Formula; Method; Result
CH3|Ge2Si1|H with 8×10¹² holes per cm²; VASP (PBE, rigid bands); bandgap Stark shift 54 meV
CH3|Si3|Cl with 10×10¹² electrons per cm²; VASP (PBE, rigid bands); "bandgap Stark shift -45 meV; gate bias 2.54 V; capacitive equivalent oxide thickness (CET) 1.71 nm"
H|Si2|H with 14×10¹² holes per cm²; our DFT code (LDA, charged gate); "bandgap Stark shift -5 meV; capacitive equivalent oxide thickness (CET) 1.69 nm"
H|Ge1Si2|Br at −1% strain with 20×10¹² holes per cm²; our DFT code (LDA, rigid bands); "bandgap Stark shift 49 meV; capacitive equivalent oxide thickness (CET) 1.70 nm"
Br|Ge1Si1|H at −1% strain with 23.5×10¹² electrons per cm²; VASP (PBE, rigid bands); "bandgap Stark shift 74 meV; gate bias 1.60 V; capacitive equivalent oxide thickness (CET) 1.38 nm"
Cl/Si₂/H slab under 1.5% compressive strain with a hole density of 8×10¹² cm⁻²; VASP (PBE, rigid bands); "bandgap Stark shift 17 meV; gate bias -1.59 V; capacitive equivalent oxide thickness (CET) 1.58 nm"
F|Ge3|Br at −0.7% strain with 8×10¹² holes per cm²; DFT (r2SCAN); bandgap Stark shift -37 meV
CN|Si3|H at −2.6% strain with 12×10¹² electrons per cm²; our DFT code (LDA, charged gate); "bandgap Stark shift -1 meV; capacitive equivalent oxide thickness (CET) 1.73 nm"
Cl|Si3|H at −2.1% strain with 20×10¹² holes per cm²; our DFT code (LDA, rigid bands); bandgap Stark shift 17 meV
CN|Ge1Si1|Cl at −3% strain with 8.3×10¹² electrons per cm²; our DFT code (LDA, rigid bands); "bandgap Stark shift 50 meV; capacitive equivalent oxide thickness (CET) 1.76 nm"
H|Ge4|F with 5×10¹² holes per cm²; VASP (PBE, rigid bands); "bandgap Stark shift -79 meV; gate bias 0.00968 V; capacitive equivalent oxide thickness (CET) 1.86 nm"
Cl/Si₃Ge₁/H slab under 1.5% compressive strain with a hole density of 8×10¹² cm⁻²; our DFT code (LDA, rigid bands); bandgap Stark shift -117 meV
CN|Si1Ge1Si1|H at +1.4% strain with 25×10¹² holes per cm²; Quantum ESPRESSO (PBE, charged gate); "bandgap Stark shift -2 meV; gate bias -6.12 V; capacitive equivalent oxide thickness (CET) 1.78 nm"
Si₂Ge₁Si₁ slab terminated by H on the first face and NC on the opposite face, with +1% strain and 24.5×10¹² holes/cm²; Quantum ESPRESSO (PBE, charged gate); bandgap Stark shift -103 meV
Br|Si3|Br with 12×10¹² electrons per cm²; VASP (PBE, rigid bands); "bandgap Stark shift -24 meV; capacitive equivalent oxide thickness (CET) 1.47 nm"
Br/Si₃/H under a tensile strain of 3% at a hole density of 1.7×10¹³ cm⁻²; DFT (r2SCAN); "bandgap Stark shift 34 meV; capacitive equivalent oxide thickness (CET) 1.40 nm"